Calculated properties

| compound | symmetry | theory | result | experiment |
|---|---|---|---|---|
| Co2 Te2 Y7 | Imm2 | MACE-MPA-0 (machine-learned potential) | shear modulus (VRH average) 28.02 GPa; modulus of elasticity (Hill average) 72.80 GPa; isotropic Poisson ratio (VRH) 0.299; aggregate compressional wave velocity V_P 4.140 km s⁻¹; isotropic aggregate V_S 2.217 km s⁻¹; θ_D from the mean sound velocity 247.7 K | - |
| Al2 Ga1 P2 Sb1 | I-4m2 | PET-OMat-S (machine-learned potential) | shear modulus (VRH average) 37.07 GPa; modulus of elasticity (Hill average) 93.59 GPa; elastic modulus C11 122.8 GPa; elastic modulus C12 24.91 GPa; elastic modulus C13 48.62 GPa; elastic modulus C33 101.1 GPa | - |
| O5 S1 Sn1 | C2/c | PBEsol | shear modulus (VRH average) 30.79 GPa; modulus of elasticity (Hill average) 79.13 GPa; isotropic Poisson ratio (VRH) 0.285; aggregate compressional wave velocity V_P 4.978 km s⁻¹; isotropic aggregate V_S 2.730 km s⁻¹; θ_D from the mean sound velocity 382.9 K | - |
| Mo8 Ta2 W1 | C2/m | EAM (force field) | shear modulus (VRH average) 114.2 GPa; modulus of elasticity (Hill average) 299.0 GPa; isotropic Poisson ratio (VRH) 0.310; aggregate compressional wave velocity V_P 5.782 km s⁻¹; isotropic aggregate V_S 3.037 km s⁻¹; θ_D from the mean sound velocity 401.1 K | - |
| Co1 F8 Mg3 | C2/m | MACE-MPA-0 (machine-learned potential) | shear modulus (VRH average) 46.68 GPa; modulus of elasticity (Hill average) 119.5 GPa; isotropic Poisson ratio (VRH) 0.280; aggregate compressional wave velocity V_P 6.731 km s⁻¹; isotropic aggregate V_S 3.721 km s⁻¹; θ_D from the mean sound velocity 544.5 K | - |
| Au1 Fe2 Zr3 | P4/mmm | EAM (force field) | shear modulus (VRH average) 40.11 GPa; modulus of elasticity (Hill average) 109.5 GPa; elastic modulus C11 183.6 GPa; elastic modulus C12 108.6 GPa; elastic modulus C13 124.5 GPa; elastic modulus C33 145.7 GPa | - |
| Ti3NiAg2Al15 | Cm | MACE-MPA-0 (machine-learned potential) | shear modulus (VRH average) 32.43 GPa; modulus of elasticity (Hill average) 87.08 GPa; highest Gamma-point phonon wavenumber of the calculated cell 299.7 cm^-1; mixing energy relative to TiNiAl5 and TiAgAl5 in the R3m structure 12.28 meV atom⁻¹; isotropic Poisson ratio (VRH) 0.343; aggregate compressional wave velocity V_P 5.803 km s⁻¹ | - |
| Co5 Cr2 Ni1 | I4/mmm | PET-OMat-S (machine-learned potential) | shear modulus (VRH average) 121.6 GPa; modulus of elasticity (Hill average) 284.7 GPa; highest Gamma-point phonon wavenumber of the calculated cell 296.5 cm^-1; mixing energy relative to CrNi3 and CrCo3 in the Pm-3m structure 9.168 meV atom⁻¹; isotropic Poisson ratio (VRH) 0.171; aggregate compressional wave velocity V_P 5.902 km s⁻¹ | - |
| Ru2 Si1 Ti1 | Fm-3m | vdW-DF2 | shear modulus (VRH average) 106.4 GPa; modulus of elasticity (Hill average) 272.0 GPa; elastic modulus C11 378.8 GPa; elastic modulus C12 117.0 GPa; elastic modulus C44 92.64 GPa; isotropic Poisson ratio (VRH) 0.278 | - |
| Ag1 Sc5 Se8 | F-43m | PET-OMat-S (machine-learned potential) | shear modulus (VRH average) 14.53 GPa; modulus of elasticity (Hill average) 40.23 GPa; elastic modulus C11 70.18 GPa; elastic modulus C12 52.00 GPa; elastic modulus C44 19.89 GPa; highest Gamma-point phonon wavenumber of the calculated cell 286.7 cm^-1 | - |
| Be2 Mg1 Te3 | Cc | PET-OMat-S+D3(BJ) (machine-learned potential) | shear modulus (VRH average) 25.05 GPa; modulus of elasticity (Hill average) 64.51 GPa; isotropic Poisson ratio (VRH) 0.288; aggregate compressional wave velocity V_P 4.235 km s⁻¹; isotropic aggregate V_S 2.312 km s⁻¹; θ_D from the mean sound velocity 262.2 K | - |
| F6 Na2 Th1 | P-31m | PET-MAD-S 1.6 (machine-learned potential) | shear modulus (VRH average) 17.99 GPa; modulus of elasticity (Hill average) 46.95 GPa; elastic modulus C11 52.49 GPa; elastic modulus C12 27.67 GPa; elastic modulus C13 35.99 GPa; elastic modulus C33 61.99 GPa | - |
| Fe4CoPt3 | I4/mmm | PET-OMat-S (machine-learned potential) | shear modulus (VRH average) 71.06 GPa; modulus of elasticity (Hill average) 188.6 GPa; elastic modulus C11 225.9 GPa; elastic modulus C12 130.7 GPa; elastic modulus C13 170.3 GPa; elastic modulus C33 281.7 GPa | - |
| In1 Ir1 Rh1 Zn1 | P-43m | MACE-MPA-0 (machine-learned potential) | shear modulus (VRH average) 62.39 GPa; modulus of elasticity (Hill average) 166.2 GPa; elastic modulus C11 210.0 GPa; elastic modulus C12 142.5 GPa; elastic modulus C44 94.04 GPa; highest Gamma-point phonon wavenumber of the calculated cell 207.9 cm^-1 | - |
| tetragonal GeS2 | I-42d | r²SCAN | shear modulus (VRH average) 16.50 GPa; modulus of elasticity (Hill average) 40.38 GPa; elastic modulus C11 46.02 GPa; elastic modulus C12 -0.70 GPa; elastic modulus C13 25.15 GPa; elastic modulus C33 46.11 GPa | GeS2 (amorphous): shear modulus = 8.9 GPa, Young's modulus = 20 GPa |
| InSnSb | R3m | PET-MAD-S 1.6 (machine-learned potential) | shear modulus (VRH average) 13.45 GPa; modulus of elasticity (Hill average) 34.97 GPa; elastic modulus C11 49.78 GPa; elastic modulus C12 21.84 GPa; elastic modulus C13 20.63 GPa; elastic modulus C33 38.72 GPa | - |